Calculated properties

| formula | space group | theory | net moment [μB/atom] |
|---|---|---|---|
| Ti2FeIr2PdAl2 | P-4m2 | LAK | 0.11 |